Computed values

Compound, Case, Method, Remark, "Hf 4f7/2 binding energy (referenced to the vacuum level of the adsorbate-free surface, calibrated to one measured line) [eV]"
bare monoclinic HfO2(001), "surface Hf atom (bonded to 6 O, and to Co of the adsorbate; 1.1 Å below the adsorbate-free surface's top heavy atom) beside intact adsorbed CoCp(CO)2, coverage 0.95 per nm²", PBEsol ΔSCF on r2SCAN+rVV10 geometries, "its lab check passed, but had no case like this; the surface is metastable, as it has a lower form; its calibration, in a metal, may not carry over; a bond of the surface opens; less sure, as electrons probably drifted into a level that the hole pulls down; less sure for a transition metal in a compound", 21.55